Within optB88-vdW, MnFeCo<sub>2</sub>Ni<sub>8</sub> intermetallic (Fmm2) (remark: doubtful: it includes the strain energy of another functional's geometry) is found to have a mixing energy relative to FeCoNi<sub>4</sub> and MnCoNi<sub>4</sub> in the Pmm2 structure of -1.657 meV/atom.